First-principles data

BaPbBr4 (P-1) / HSE06 hybrid DFT / computed least direct gap: 4.50 eV
Ra2LaBiO6 (C2/m) / HSE06 hybrid DFT / computed least direct gap: 3.73 eV
AgLuTe2 (R-3m) / HSE06 hybrid DFT / computed least direct gap: 2.54 eV / density: 7.82 g/cm³ / energy above competing phases: 61 meV/atom [expt.: AgLuTe2 (trigonal, CuScS2 type, P3m1): density 8.06 g/cm³ (X-ray)]
Sr2NiTaO6 (I4/m) / HSE06 hybrid DFT / computed least direct gap: 1.48 eV
NaY2CuTe4 (R3m) / HSE06 hybrid DFT / computed least direct gap: 1.92 eV
AlBO3 (C2/c) / r2SCAN0 / computed least direct gap: 9.95 eV / density: 3.81 g/cm³ / energy above competing phases: 41 meV/atom
InSnGeTe (R-3m) / HSE06 hybrid DFT / computed least direct gap: 0.31 eV
ilmenite NaBiO3 (R-3) / r2SCANh / computed least direct gap: 2.69 eV / computed band gap with spin-orbit coupling: 2.61 eV / density: 6.57 g/cm³ / energy above competing phases: -12 meV/atom [expt.: band gap 2.6 eV, density 6.5 g/cm³ (given as relative density)]
CsZn3ScTe5 (R3m) / HSE06 hybrid DFT / computed least direct gap: 2.00 eV
AgBiS2 (R-3m) / r2SCANh / computed least direct gap: 2.00 eV / density: 7.11 g/cm³ / energy above competing phases: 13 meV/atom [expt.: AgBiS2 (matildite, P-3m1): density 6.9 g/cm³ (specific gravity of mineral)]
KNa2Cu3Te3 (P63/mmc) / HSE06 hybrid DFT / computed least direct gap: 1.72 eV
PbHfF6 (P-31c) / HSE06 hybrid DFT / computed least direct gap: 7.17 eV / density: 5.36 g/cm³ / energy above competing phases: 19 meV/atom
CsRb2TlSe2 (P21/m) / HSE06 hybrid DFT / computed least direct gap: 2.65 eV
MgGe2F6 (P21/c) / HSE06 hybrid DFT / computed least direct gap: 6.04 eV
CsLiHgS2 (I-4m2) / HSE06 hybrid DFT / computed least direct gap: 2.27 eV
Al2O3 (Cmc21) / r2SCAN+D4 / computed least direct gap: 5.02 eV [expt.: Al2O3 (α (sapphire), R-3c): band gap 8.8 eV]